Computed values

## ZrTaSi2 (space group R-3m)
PET-MAD-S 1.6 (machine-learned potential) results
cell volume per atom: 17.9 Å3/atom

## Ni3PtSi4 (space group Pm), under uniaxial strain of -2.4% in the [001] direction
PET-OMAD-S (machine-learned potential) results
cell volume per atom: 12.5 Å3/atom

## Pt2Ni2SiGe3 (space group Pm)
DFT (PBEsol) results
cell volume per atom: 14.4 Å3/atom

## Ga3AlAs4 (space group P3m1)
DFT-LDA results
cell volume per atom: 22.2 Å3/atom